amorphous multicomponent oxide with In, Ga and Zn cations in a mole ratio of 3:1:2, O atom (bonded to 2 In and 1 Ga; to 2 In, 1 Ga and 1 Zn without the defect; 2.55 Å from the defect) at an O vacancy (charge +2; the missing O was bonded to 2 In, 1 Ga and 1 Zn; nearest metals In at 2.1 Å, In at 2.3 Å, Ga at 2.4 Å, Zn at 2.9 Å and Ga at 3.3 Å) by HSE06 on r2SCAN geometries (remark: such values missed their lab check; a learned potential made the glass; includes a lasting rearrangement of the glass) → nuclear quadrupole coupling constant C_Q of ¹⁷O -3.03 MHz
InGaZnO<sub>4</sub> in a low-density amorphous state at 4.75 g/cm³, Zn atom (bonded to 4 O; to 5 O without the defect; 2.50 Å from the defect) at an O vacancy holding two H (charge 0; as two H on metals; the missing O was bonded to 2 In, 1 Ga and 1 Zn; nearest metals In at 2.0 Å, Ga at 2.3 Å, In at 2.5 Å, Zn at 2.5 Å and Zn at 3.4 Å) by r2SCAN (remark: not checked against measurements; a learned potential made the glass; with the core hole its sign may differ) → Zn 1s BE shift (initial state only) vs. mean Zn BE of the defect-free film 0.72 eV, ΔE<sub>B</sub>(Zn 1s, initial state) with respect to the same site in the defect-free cell 0.66 eV
amorphous Al<sub>2</sub>O<sub>3</sub> surface with an OH density of 7.2 nm⁻², reaction C4H7O2* + H* → C3H8 + CO2* at a full inhibitor layer of butanoic acid (bound by nPrCOOH + OH* → C4H7O2* + H2O; 4.5 per nm²), 1.11 nm² surface unit cell by r2SCAN+rVV10 (remark: one patch of a glass that a learned potential made; the slab has a lower form) → Bader atomic charge of the O atom taking part in the reaction, at the transition state -1.58 e, Bader atomic charge of the H atom taking part in the reaction, at the transition state 0.41 e
amorphous multicomponent oxide with In, Ga and Zn cations in a mole ratio of 2:1:1, O atom (bonded to 4 In at 2.10 to 2.28 Å), no defects, quench #4 by HSE06 on r2SCAN geometries (remark: such values missed their lab check; a learned potential made the glass) → nuclear quadrupole coupling constant C_Q of ¹⁷O 3.92 MHz
Na adatom on freestanding monolayer 1T-SnS<sub>2</sub> by rev-vdW-DF2 (remark: a shallow level, mostly set by the cell's size; depends on the cell's size; such values missed their lab check) → donor level (+1/0) above E<sub>v</sub> 1.12 eV, donor ionization energy (+1/0) 0.37 eV, defect level ε(+1/0) with respect to the vacuum level -5.83 eV
CuHfSi<sub>2</sub> [P4/nmm], structure optimized with r2SCAN by PBEsol + Boltzmann transport with a constant relaxation time (remark: the same calculation in r2SCAN missed its lab check on Hall coefficients for a constant mean free path) → weak-field ordinary Hall coefficient at 295 K with the magnetic field along the a axis 4.36 ×10⁻¹⁰ m³/C, normal Hall coefficient at 295 K in a weak magnetic field parallel to c (negative for n-type conduction) 0.238 ×10⁻¹⁰ m³/C, ordinary ⟨R<sub>H</sub>⟩ (295 K, B → 0, orientation average) 2.98 ×10⁻¹⁰ m³/C
surface reaction AlHI_ads → AlH_ads + I_ads on single-crystal Mo(110) by harmonic transition-state theory on rev-vdW-DF2 (remark: this method missed its lab check on barriers) → base-10 logarithm of the per-site reverse rate constant in s⁻¹ at 300 °C and unit coverages 9.1
gas-phase dissociative ionization e⁻ + SiH2(nBu) → SiH(nBu) + H⁺ + 2 e⁻ by CCSD(T)//ωB97X-D3(BJ) (remark: not checked against measurements) → thermodynamic threshold (T = 0 K) 16.46 eV
an extra Pt atom in amorphous TiN, relaxed from the largest voids, mean over sites by RPBE on r2SCAN geometries (remark: the same calculation in r2SCAN missed its lab check; a learned potential made the glass; other atoms move most in some hops; the glass settled further at some sites; single hops understate the barrier to diffusion) → minimum migration energy for one hop 1.57 eV, solution energy at the easiest hop's saddle against bulk Pt 2.16 eV
amorphous SiO<sub>2</sub> surface with an OH density of 4.1 nm⁻², reaction [C2H3O2]* + Zr(NMe2)4 → NMe2* + [C2H3O2]Zr(NMe2)3 (Zr(NMe2)4 = tetrakis(dimethylamido)zirconium) at a full inhibitor layer of acetic acid (bound by AcOH + OH* → C2H3O2* + H2O; 3.4 per nm²), less one molecule per cell,, 1.45 nm² surface unit cell by rev-vdW-DF2//r2SCAN+rVV10 (remark: not checked against measurements; one patch of a glass that a learned potential made; the slab has a lower form) → final-state energy with products adsorbed, relative to reactants at infinite separation -0.75 eV, reaction energy between isolated reactants and isolated products -0.67 eV
an interstitial O2 molecule in amorphous In-Zn oxide (In:Zn = 1:3), at a site beside a void where it rests at charge 0 as a triplet O2 molecule, with O bonded to Zn at 2.23 Å, and O bonded to In at 2.48 Å, Fermi level at the conduction band minimum, against O2 gas by HISS (remark: a learned potential made the glass; not checked against measurements, and a related check on crystals missed; without dispersion; one site in one model) → energy required to form the defect in charge state 0 1.98 eV, energy required to form the defect in charge state -1 0.27 eV, energy required to form the defect in charge state -2 -0.34 eV
V_Ca on the Ca-terminated (110) surface of CrB-type CaSi, unreconstructed surface, lowest-energy termination by PBEsol (remark: the same calculation in r2SCAN missed its lab check on pure metals' adatoms; uses lower magnetic states in which it wasn't relaxed; this ideal face wouldn't be stable in equilibrium) → migration barrier along [001] 0.49 eV, energy barrier to migration at right angles to [001] 0.92 eV